Task: estimate the rev-vdW-DF2 result for the reaction Ru(Me-amd)* + O* → Ru* + CH3NC(CH3)(O)NCH3* on Ru(10-11) (Me-amd: N,N'-dimethylacetamidinate).
Answer: stretched Ru-N bond length in the TS geometry (bond breaking) 3.44 Å, C–O distance in the transition state, forming bond 1.79 Å, imaginary frequency of the transition state (magnitude, rigid slab) 442 cm⁻¹, transition-state net Bader charge of the adsorbate -1.24 e and E_ZPE(TS) − E_ZPE(IS) -0.03 eV